Computed values

With RPBE//rev-vdW-DF2, we obtain for the reaction AlH(CH3)Cl* → AlHCl* + CH3* on Al/Ru-terminated RuAl(110) (remark: only an estimate, as no saddle converged) an activation barrier relative to the adsorbed reactant of 0.25 eV and a saddle-point energy with respect to the gaseous reactant of -1.86 eV.
With RPBE//rev-vdW-DF2, we obtain for the reaction Zr(N(CH3)2)2(Cp)* → Zr(N(CH3)2)(Cp)* + N(CH3)2* on Al-terminated D023-ZrAl3(110) an activation barrier relative to the adsorbed reactant of 0.66 eV.
With RPBE//rev-vdW-DF2, we obtain for CH3I(a) → CH3(a) + I(a) on the Al-terminated (10-11) face of Ni2Al3 an activation barrier relative to the adsorbed reactant of 0.42 eV and a saddle-point energy with respect to the gaseous reactant of 0.21 eV.
With RPBE//rev-vdW-DF2, we obtain for the reaction Si2H6* → 2 SiH3* on Si-terminated NbSi2(10-12) precovered with 6.5 Br per nm² (slab area 1.53 × 10⁻¹⁴ cm² per cell) (remark: the surface itself rearranges; an adsorbed state may be short-lived; the layer rearranges into a higher form than its reference, and a lower one may exist; only an estimate, as no saddle converged; the reactant is unbound in this method, so this means little) an activation barrier relative to the adsorbed reactant of 2.45 eV.